Calculated properties

monoclinic HfO$_{2}$, tungsten interstitial (W$_{\mathrm{i}}$), charge -3, spin 1/2, about C1 symmetry, nucleus: Hf with 7 O at 2.05 to 2.24 Å, 4.4 Å from the atom with the most spin by r2SCAN on HSE06 geometries (remark: this charge is never the stable one) => net unpaired spin inside the atomic Voronoi polyhedron 0.009 electrons
ZnGaInO$_{4}$ [No. 10], pair made of a zinc antisite on the gallium site and a nitrogen dopant on an oxygen site (Zn$_{\mathrm{Ga}}$–N$_{\mathrm{O}}$), Ga and Zn ordered in rows, charge +1, spin 1/2, on the O site with 2 Ga and 2 Zn at a mean 1.99 Å, about Cs symmetry, nucleus: N with 1 O at 1.35 Å, 1 Ga at 1.88 Å and 2 Zn at 2.18 to 2.20 Å, part of the defect and with the most spin by DD-PBE0 on HSE06 geometries (remark: this charge is never the stable one) => isotropic ¹⁴N hfcc 20.7 MHz, b(¹⁴N) in A∥ = a + 2b 28.8 MHz, C$_{Q}$(¹⁴N) -5.04 MHz, net unpaired spin inside the atomic Voronoi polyhedron 0.538 electrons
bcc Mo(110) / 15 atomic planes of O-terminated monoclinic MoO2(010) / bcc Mo(110) junction, stacking sequence from the bottom, 12:3:12 surface-cell match, coherency strain at most 2.8%, relative azimuthal rotation of close-packed rows between neighbours 12° then 12° by PBEsol + Landauer transport (remark: the same calculation in r2SCAN missed its lab check on sharp joins of pure metals; an idealized interface; a layer is distorted or partly rebuilt; its magnetic state is unsure) => area-specific resistance 4.44 fΩ m², mean reflection coefficient for electrons 84.4 %, Landauer–Büttiker conductance per unit area 0.1901 ×10¹⁵ S/m²
decomposition of surface-bound CHNHCHC to surface-bound CCHNHC and hydrogen adatom on Ni(111) by harmonic transition-state theory on rev-vdW-DF2 (remark: this method missed its lab check on barriers) => log10 of the forward rate coefficient in s⁻¹ at 200 °C 10.0, log10 of the forward rate coefficient in s⁻¹ at 300 °C 10.6, log10 of the forward rate coefficient in s⁻¹ at 400 °C 11.0, log₁₀(k_−1/s⁻¹), reverse step, per site with θ = 1 for each reacting adsorbate, T = 300 °C 7.0
ZnTe [No. 216], non-dissociated screw dislocation, Burgers vector 1/2⟨110⟩, line along ⟨110⟩, core structure: shuffle set, in the middle of a six-membered ring, dipole array with cores 21 Å apart by r²SCAN (remark: not checked against measurements) => core energy for a core radius of one Burgers vector 0.288 eV/Å, dislocation line energy (core + elastic) 0.530 eV/Å, Kb²/4π 0.218 eV/Å, excess volume per unit length of dislocation line 1.0 Å³/Å
the reaction CH3NH* → CH3* + NH* on Al/Ni-terminated NiAl(110) by harmonic transition-state theory on r2SCAN+rVV10//rev-vdW-DF2 (remark: the same calculation in rev-vdW-DF2 missed its lab check on barriers) => log10 of the forward rate coefficient in s⁻¹ at 200 °C -4.1, log10 of the forward rate coefficient in s⁻¹ at 300 °C -1.1, log10 of the forward rate coefficient in s⁻¹ at 400 °C 1.1, log₁₀(k_−1/s⁻¹), reverse step, per site with θ = 1 for each reacting adsorbate, T = 300 °C -4.0
SiO2 on 4H-SiC(11-20), Si atom (bonded to 2 O at 1.61 to 1.65 Å and 2 C at 1.89 to 2.10 Å; 1.4 Å from the defect's centre; 0.5 Å into the amorphous SiO2 from the interface) at an O vacancy (charge 0; 0.6 Å into the amorphous SiO2 from the interface) in a stack by r2SCAN ΔSCF on HSE06 geometries (remark: atoms' shifts narrowly missed their lab check; one small model of the interface; the frozen core made Si's shifts 12% too large in test molecules) => Si 2p chemical shift relative to the same atom in the absence of the defect 0.09 eV
neutral Li atom interacting with a neutral Xe atom in vacuum, lowest-energy spin-unrestricted solution found by scalar-relativistic PBE0 (remark: unlike r2SCAN's) => net number of unpaired electrons at 0.1 Å 1
cyclo-CH$_{2}$CH$_{2}$CH$_{2}$CH$_{2}$CH$_{2}$CH$_{2}$CHCH adsorbed on the Al/Ir-terminated IrAl(110) surface by detailed balance with unit sticking on optB88-vdW//rev-vdW-DF2 (remark: the same calculation in rev-vdW-DF2 missed its lab check on binding energies) => log10 k$_{des}$(200 °C) in s⁻¹ 2.3, log10 k$_{des}$(300 °C) in s⁻¹ 5.0, log10 k$_{des}$(400 °C) in s⁻¹ 6.9
gas-phase reaction Ru(C2H5)Cp(CO)2 + SiH(OSiH3)3 → RuHCp(CO)2 + Si(OSiH3)3(CH2CH3), second reactant: a molecular model of a hydride; surface modeled: silica by PW6B95-D3(BJ)//ωB97X-D3(BJ) (remark: not checked against measurements) => enthalpy change from reactants to products at 298 K -77.1 kJ/mol
TiF$_{4}$* + AlI$_{3}$* -> AlFI$_{3}$* + TiF$_{3}$* on γ-TiAl(110) with Al termination by harmonic transition-state theory on optB88-vdW//rev-vdW-DF2 (remark: the same calculation in rev-vdW-DF2 missed its lab check on barriers; a reactant or product has no intact minimum) => log₁₀(k_−1/s⁻¹), reverse step, per site with θ = 1 for each reacting adsorbate, T = 300 °C 3.6
single adsorbed molybdenum atom on (110)-oriented tantalum strained 3% in biaxial tension by transition-state theory on RPBE with r2SCAN+rVV10's prefactor (remark: not checked against measurements) => surface-diffusion hop rate per path, lowest-barrier direction, 25 °C 4.4 s⁻¹, surface-diffusion hop rate per path, lowest-barrier direction, 100 °C 1100 s⁻¹, surface-diffusion hop rate per path, lowest-barrier direction, 250 °C 610000 s⁻¹, surface-diffusion hop rate per path, lowest-barrier direction, 400 °C 2e+07 s⁻¹
gas-phase reaction AsMe3 + HF → AsMe2F + CH4 by ωB97M-V//PBE0-D3(BJ) => reaction enthalpy change, ΔH$_{rxn}$ (298 K) -58.6 kJ/mol, Gibbs free energy of reaction at 298 K and 1 bar -61 kJ/mol, Gibbs free energy of reaction at 500 K and 1 bar -63 kJ/mol, Gibbs free energy of reaction at 700 K and 1 bar -63 kJ/mol
β-Si$_{3}$N$_{4}$(0001) with 6.0 × 10¹⁴ cm⁻² OH and 6.0 × 10¹⁴ cm⁻² NH, reaction O-H* + Ru(tmm)(CO)3 → O-Ru(CO)3(tmm·H)* (Ru(tmm)(CO)3 = tricarbonyl(trimethylenemethane)ruthenium) at a full inhibitor layer of (dimethylamino)trimethylsilane (bound by SiMe3(NMe2) + H* → SiC3H9* + C2H7N; 2.0 per nm²), less one molecule per cell,, supercell area of 1.50 nm² by r2SCAN+rVV10 (remark: the slab has a lower form) => transition-state H–C distance (reacting atoms) 1.22 Å, transition-state Ru–O distance (reacting atoms) 3.02 Å, transition-state O–H distance (reacting atoms) 1.63 Å, transition-state Ru–C distance (reacting atoms) 2.47 Å
gas-phase reaction Hf(SiH3)(NMe2)3 → Hf(NMe2)3 + SiH3 by a collision-limit estimate on ωB97M-V//PBE0-D3(BJ) (remark: not checked against measurements) => common logarithm of an upper bound on the high-pressure-limit rate constant in s⁻¹ at 200 °C -15.3, common logarithm of an upper bound on the high-pressure-limit rate constant in s⁻¹ at 300 °C -9.4, common logarithm of an upper bound on the high-pressure-limit rate constant in s⁻¹ at 400 °C -5.3
bond cleavage in gaseous AsO$_{2}$I⁻ yielding AsOI⁻ and a neutral O atom by ωB97M-V//ωB97X-D3(BJ) (remark: not checked against measurements) => ΔE of dissociation at 0 K 3.97 eV
amorphous indium zinc oxide with an atomic In:Zn ratio of 1:3, O atom (bonded to 2 In and 2 Zn; to 1 In and 3 Zn without the defect; 2.96 Å from the defect) at an O vacancy holding two H (charge 0; as two H on metals; the missing O was bonded to 2 In and 2 Zn; nearest metals Zn at 1.9 Å, Zn at 2.3 Å, In at 2.4 Å, In at 2.6 Å and Zn at 2.7 Å) by LAK on r2SCAN geometries (remark: such values missed their lab check; a learned potential made the glass; includes a lasting rearrangement of the glass) => NQCC C_Q for ¹⁷O -2.42 MHz
bare W(110) slab, Mo atom (in Cl2Mo; bonded to 2 Cl, and to 4 W of the surface) of reacted MoOCl4 (split into Cl2Mo (on W), O (on W) and 2 × Cl (on W)), coverage = 0.88/nm2 by RPBE ΔSCF on r2SCAN+rVV10 geometries (remark: not checked against measurements; other products may be lower; less sure for a transition metal in a compound) => Mo 3d5/2 core-level shift relative to Mo bonded to O and 4 Cl in gas-phase MoOCl$_{4}$, with the work function of the adsorbate-free surface added -7.43 eV
low quartz (SiO$_{2}$), barium dopant on a silicon site (Ba$_{\mathrm{Si}}$) by DD-RSH-CAM (remark: this charge state isn't settled) => nearest-neighbour distance d$_{NN}$ of Ba (neighbour: O), charge +1 2.32 Å, off-center distance of the Ba dopant, charge state +1 1.52 Å, nearest-neighbour distance d$_{NN}$ of Ba (neighbour: O), charge -1 2.35 Å, off-center distance of the Ba dopant, charge state -1 1.21 Å, nearest-neighbour distance d$_{NN}$ of Ba (neighbour: O), charge -2 2.35 Å, off-center distance of the Ba dopant, charge state -2 0.95 Å
O vacancy with added H near the amorphous HfO$_{2}$/amorphous In$_{3}$GaZn$_{2}$O$_{8}$ interface, 0.5 Å from interface 2 on the amorphous In$_{3}$GaZn$_{2}$O$_{8}$ side by HISS (remark: one site in one model; not checked against measurements) => energy gain on capture of a free H atom (positive if bound) without change of the charge state +1 3.41 eV
amorphous indium gallium oxide with an atomic In:Ga ratio of 1:2, O atom (bonded to 3 Ga; 2.78 Å from the defect) at interstitial H (charge +1; as a hydroxyl; nearest metals Ga at 2.3 Å, In at 2.5 Å, Ga at 2.7 Å, Ga at 2.8 Å and In at 3.1 Å) by LAK on r2SCAN geometries (remark: such values missed their lab check; a learned potential made the glass) => NQCC C_Q for ¹⁷O 6.07 MHz
bare RuAl(110), F atom (bonded to 2 Al and Ru of the surface) of reacted WF6 (split into F4W (on Al and Ru) and 2 × F (on Al and Ru)), coverage 1.00 per nm² by r2SCAN ΔSCF on r2SCAN+rVV10 geometries (remark: its lab check passed, but had no case like this; other products may be lower) => F 1s core-level binding energy (CLBE, Fermi-level reference, aligned to one measured peak) 684.68 eV
reaction MoH2(Cp)* → MoH(Cp)* + H* on Mo/N-terminated β-Mo2N(001) by RPBE//rev-vdW-DF2 => activation energy (E$_{a}$) relative to the adsorbed reactant state 0.46 eV
neutral Tc atom interacting with a neutral Ba atom in vacuum, lowest-energy spin-unrestricted solution found by scalar-relativistic r2SCAN => mean-square total spin ⟨S²⟩ at a distance of 1.4 Å 0.75, mean-square total spin ⟨S²⟩ at a distance of 1.5 Å 0.75, mean-square total spin ⟨S²⟩ at a distance of 1.6 Å 0.75, mean-square total spin ⟨S²⟩ at a distance of 1.8 Å 0.76, mean-square total spin ⟨S²⟩ at a distance of 2 Å 0.76, mean-square total spin ⟨S²⟩ at a distance of 2.2 Å 3.90
Sc-doped layered hexagonal GaN (16.7% of cation sites, layers held flat), in-plane lattice fixed to that of wurtzite (0001) at -3% biaxial strain, one Ga$_{40}$Sc$_{8}$N$_{48}$ special quasirandom structure by r2SCAN+rVV10 => unit-cell volume per cation site 24.47 Å^3, ratio of the c to the a lattice parameter 1.829, mean in-plane stress (tensile positive) -17.5 GPa
Al(CH$_{3}$CH(CH$_{3}$)O)(C$_{2}$H$_{5}$)* → Al(CH$_{3}$CH(CH$_{3}$)O)* + C$_{2}$H$_{5}$* on the Al-terminated Al$_{3}$Ti(110) surface by rev-vdW-DF2 (remark: this method puts whole depositions too far uphill) => ΔE of reaction with adsorbates at infinite separation 0.96 eV
electron-impact ion-pair formation from gas-phase Cd(OH) giving Cd⁺ + OH⁻ by PBE0-D3(BJ)//ωB97X-D3(BJ) (remark: not checked against measurements) => 0 K thermochemical limit for the reaction 8.55 eV
single bromine solute atom on a substitutional site 1.9 Å below the (100) surface of palladium, structural relaxation displaces bromine from the site by BEEF-vdW on rescaled rev-vdW-DF2 geometries (remark: the same calculation in rev-vdW-DF2 missed its lab check on pure metals; metastable, as the impurity lies over 1 eV lower away from the site) => E$_{sub}$ (Br from HBr(g) − ½H$_{2}$(g), Pd to Pd(s)) 1.16 eV, energy of segregation from the corresponding site 3.9 Å deep to this site (negative if favorable) -0.23 eV
the gas-phase reaction SiHCl3 + NH3 → SiHCl2(NH2) + HCl by PBE0-D3(BJ) => reaction enthalpy change, ΔH$_{rxn}$ (298 K) 24.4 kJ/mol, reaction entropy at 298 K and 1 bar 14 J/(mol K)
body-centered cubic Mo, substitutional tantalum (Ta$_{\mathrm{Mo}}$) by GGA-PBEsol (remark: this method missed its lab check) => relaxation volume ΔV$_{rel}$ 2.0 Å^3, formation energy sensitivity to equibiaxial tensile strain in the (110) plane, ∂E$_{form}$/∂ε -38 meV/%, strain coefficient of the formation energy for uniaxial stress along [100], tension positive -17 meV/%
amorphous SiO$_{2}$ with a monoclinic HfO$_{2}$(001) overlayer, O vacancy with added 2 H (charge -2; 1.2 Å into the monoclinic HfO2 from the interface; nearest its centre are H at 0.9 Å, H at 1.2 Å and Hf at 1.7 Å) in a stack by PBEsol on HSE06 geometries (remark: atoms' shifts narrowly missed their lab check; one small model of the interface) => defect-induced ΔE$_{B}$(O 1s) (initial state, one atom 3.0 Å from the defect center, higher of 2 distinct values there) -0.35 eV, initial-state ΔBE(O 1s) due to the defect (single atom, lower ΔBE of 2 site types 3.1 Å from defect center) -0.66 eV, defect-induced ΔE$_{B}$(O 1s) (initial state, one atom 3.1 Å from the defect center, higher of 2 distinct values there) -0.58 eV, defect-induced O 1s BE shift in the initial-state approximation (one atom, 3.2 Å from the defect center) -0.92 eV, defect-induced O 1s BE shift in the initial-state approximation (one atom, 3.3 Å from the defect center) -0.55 eV, defect-induced O 1s BE shift in the initial-state approximation (one atom, 3.4 Å from the defect center) -0.48 eV
the gas-phase ion-pair formation e⁻ + SiMe3(nBu) → SiMe3⁻ + nBu⁺ (rearranged) + e⁻ by r2SCAN-D4//ωB97X-D3(BJ) (remark: not checked against measurements) => 0 K thermochemical limit for the reaction 9.87 eV